First-principles data

* P on the Cu site at the (112)[1-10] symmetric tilt grain boundary of θ-CuAl₂, solute concentration per unit boundary area: 1.21 nm⁻²: GGA-PBEsol (remark: not checked against measurements; may include another fault beside the boundary; a lower structure may exist) lowest segregation energy relative to the same kind of site in bulk CuAl₂ (negative if bound) -0.06 eV